compound  case  theory  remark  E_slab+ads − E_slab − E_ads,free [eV]
NO(ads) on a-SiO2, Si-CH3 site density 4.1 /nm²  molecularly adsorbed at 0.69 per nm²  rev-vdW-DF2//r2SCAN+rVV10  not checked against measurements; one small patch, and a learned potential made the glass; at best metastable, as a reacted form is lower in r2SCAN+rVV10  -0.20